| crystal | symmetry | system | theory | result |
|---|---|---|---|---|
| ZrMoTi$_2$Si$_4$ | #6 | - | r2SCAN meta-GGA | average nearest-neighbor distance at the 7-coordinate Mo site 2.600 angstrom |
| TeS$_2$ | #166 | +3.6% uniaxial deformation along [11$\bar{2}$0] | rev-vdW-DF2 | elastic strain energy 7.204 meV/atom; uniaxial stress (+ tensile, − compressive) 2.503 GPa |